First-principles data

- hexagonal As₂Ca₃ in #194: GGA-PBEsol average volume per atom 32.1 Å³ per atom